HSE06 run on Y6CoBr10 (space group P-1) finished: lattice constant a = 7.316 Å, lattice constant b = 9.002 Å, lattice constant c = 9.195 Å, density = 4.227 g/cm³, mean distance to the nearest neighbour = 2.769 Å, shortest distance between two atoms = 2.523 Å